Simulation summary

- an isolated pair of neutral Cr and In atoms, lowest electronic state found, relative to the separate atoms: scalar-relativistic Hartree-Fock (remark: not checked against measurements) interaction energy (0.6 Å apart) 1051.6 eV, interaction energy (0.7 Å apart) 597.0 eV, interaction energy (0.8 Å apart) 362.8 eV, interaction energy (0.9 Å apart) 233.3 eV, interaction energy (1 Å apart) 156.0 eV, interaction energy (1.1 Å apart) 106.9 eV
- wz-ZnO:Li,B with 4.17% Li and 4.17% B as percentages of all cation sites, stress-free, Zn44Li2B2O48 SQS supercell, one configuration: r2SCAN (remark: not checked against measurements) longitudinal sound speed along c at open circuit 6.50 km/s
- gas-phase reaction SiH(CH3)3 → SiH(CH3)2 + CH3: rev-vdW-DF2//PBE0-D3(BJ) (remark: not checked against measurements) reaction enthalpy at 298 K 366.3 kJ/mol
- low-density non-crystalline InGaZnO4 (mass density 4.75 g/cm³), O atom (bonded to 1 In, 1 Ga and 1 Zn; 3.53 Å from the defect) at interstitial H (charge -1; as a hydroxyl; nearest metals Zn at 2.6 Å, Zn at 2.6 Å, In at 2.7 Å, Ga at 2.8 Å and Ga at 3.1 Å): LAK on r2SCAN geometries (remark: such values missed their lab check; a learned potential made the glass; metals trap two of the electrons, and in HSE06 such forms are almost never as stable as charge +1; the sign means little, as η is near 1) quadrupole coupling C_Q of ¹⁷O -4.30 MHz
- five-coordinate site of GaF3(01-12), reaction Ga(NMe2)* + F* + HNMe2(g) → Ga(NMe2)2* + HF(g) at a top Ga atom (originally bonded to 5 F), lateral cell area of 2.01 nm²: r2SCAN+rVV10 (remark: not checked against measurements; a state may be metastable; a structure isn't fully relaxed; its electronic state is in doubt) reaction energy of the ligand's uptake -0.60 eV
- non-polar orthorhombic (Pbcn) Hf0.5Zr0.5O2, clamped to the polar phase's (001) plane at -2% biaxial strain, in its own lowest orientation, one quasi-random Hf16Zr16O64 cell: r2SCAN+rVV10 effective coordination number of Hf 5.8, mean bond length of Hf 2.076 Å, effective coordination number of Zr 5.8, mean bond length of Zr 2.089 Å, effective coordination number of O 2.9, mean bond length of O 2.082 Å
- amorphous Al2O3 with 7.2 OH per nm², reaction O-H* + SiMe3Cl → O-SiMe3* + HCl (SiMe3Cl = chlorotrimethylsilane), 1.11 nm² cell, gas at 10 Pa: transition-state theory on rev-vdW-DF2//r2SCAN+rVV10 (remark: this method missed its lab check on sticking probabilities; a lower path may exist; one patch of a glass that a learned potential made; other bonds change too; the slab has a lower form) log10 of the net rate per site in s⁻¹, ignoring competing reactions (150 °C) -0.9, log10 of the net rate per site in s⁻¹, ignoring competing reactions (250 °C) -1.0, log10 of the net rate per site in s⁻¹, ignoring competing reactions (350 °C) -1.1, log10 of the net rate per site in s⁻¹, ignoring competing reactions (450 °C) -1.1
- indium phosphide (InP) (space group F-43m), anti-phase boundary on the (110) plane, laterally displaced from the ideal structure: r2SCAN expansion normal to the fault 0.01 Å
- solid Dy(iPr-guan)3, molecular solid, space group: P-1, formula units per primitive cell: 2: PBE0-D4//rev-vdW-DF2 (remark: the same calculation in rev-vdW-DF2 missed its lab check on differences between like compounds; melting and decomposition are ignored; this method overstates metal-organics' vapor pressures, on average over tenfold) log10 of the vapor pressure in Pa (25 °C) -1.8, log10 of the vapor pressure in Pa (150 °C) 4.2, log10 of the vapor pressure in Pa (200 °C) 5.7, log10 of the vapor pressure in Pa (250 °C) 6.9, sublimation temperature at a vapor pressure of 1 Torr 370 K
- bixbyite In2O3 (space group Ia-3), Al on In's site next to C on O's site, charge +2, C1 symmetry, local vibrational mode: the 3rd highest of 7: r2SCAN (remark: its lab check passed, but had no case like this; the structure may be metastable in r2SCAN) isotope shift of the harmonic wavenumber (¹³C in place of ¹²C at the defect's C) -6.7 cm-1
- gas-phase dissociation GaH3(thf)⁻ (in loosely held pieces) → GaH2(thf) + H⁻, thf: tetrahydrofuran: ωB97M-V//ωB97X-D3(BJ) (remark: not checked against measurements; the ion is at best metastable; a dipole-bound anion wouldn't show in this basis) dissociation energy at 0 K 2.61 eV
- tetragonal P4mm PbTiO3(001) ferroelectric capacitor with Pt(001) electrodes under short-circuit boundary conditions, single-domain PbO-terminated slab at -1% biaxial misfit strain, 17 cation layers thick, fcc Pt constrained to the slab's in-plane lattice, abrupt contacts: TASK on r2SCAN+rVV10 geometries (remark: the same calculation in r2SCAN+rVV10 missed its lab check; includes any change in the interface's bonding) change in the electron barrier on polarization switching (pointing away from the electrode minus toward it) 0.56 eV
- amorphous indium-zinc oxide (1:1 In:Zn), O atom (neighbours In at 2.08 Å (which has 5 O), In at 2.10 Å (5 O), In at 2.21 Å (6 O), In at 2.29 Å (5 O)), no defects, quench #3, broadening = 1 eV, energy calibrated to expt. ZnO peak: r2SCAN with a full core hole (remark: such values missed their lab check; a learned potential made the glass) onset of the O K-edge absorption (where the cross-section reaches 0.25 Mb) 531.49 eV, centroid of the O K-edge absorption (over 528 to 548 eV) 538.69 eV, peak energy of the O K-edge absorption (1st of 2 peaks) 533.0 eV, peak energy of the O K-edge absorption (2nd of 2 peaks) 537.2 eV
- bare (100)-oriented TiN surface, ordered monolayer of the phosphonic acid C6H7O3P (R-PO(OH)2 → RPO3H* + ½ H2, R = phenyl), areal density 4.48 nm⁻², 2-molecule supercell: optB88-vdW on rev-vdW-DF2 geometries (remark: not checked against measurements) reaction energy per molecule (from the uncoated surface and the gas, negative if favourable) -3.60 eV
- RuCp2 adsorbed on bare Rh(111), coverage 1.01 per nm², reacted: split into RuC10H8 (on Rh) and 2 × H (on Rh), 2 C-H bonds opened: r2SCAN+rVV10 (remark: this method missed its lab check; other products may be lower) reactive adsorption energy from the gas (negative if exothermic) -2.64 eV
- slab model of the orthorhombic Pca21 Hf0.5Zr0.5O2 (100) surface (free-standing, 6 cation layers), polar axis c, Hf and Zr in alternate planes, 1×2 cell, bare, doped with 2 Gd for Hf and 1 O vacancy per 51 Å² cell, dopants in the outermost cation layer at the face with the lower vacuum level before doping: one-shot HSE06 on r2SCAN+rVV10 orbitals and geometries (remark: not checked against measurements; the doped film is only metastable; the k-mesh can miss a band edge; 4f levels left out) ionisation energy (face with the higher vacuum level before doping) 8.36 eV, ionisation energy (face with the lower vacuum level before doping) 6.84 eV, electron affinity (face with the higher vacuum level before doping) 3.52 eV, electron affinity (face with the lower vacuum level before doping) 2.00 eV, calculated band gap (counting any surface states) 4.8 eV